When monoclinic IrNi2PdSi4 [Pm, no. 6] is calculated with SevenNet-l3i5 (machine-learned potential), the modulus of rigidity (Hill average) is 46.62 GPa and the VRH Young's modulus is 128.0 GPa.
We ran PBE+rVV10L on hexagonal CrN2Ta [P-6, no. 174] and found that its magnetic moment per atom is 0.29 Bohr magnetons per atom.
We ran r²SCAN on trigonal GaN3ScY [P3m1, no. 156] and found that its electron effective mass m* is 0.38 m₀.
We ran WC on rhombohedral Al2InO6Sc [R3, no. 146] (uniaxial strain ∥ [0001]: -3%) and found that its calculated minimum direct energy gap is 3.067 eV.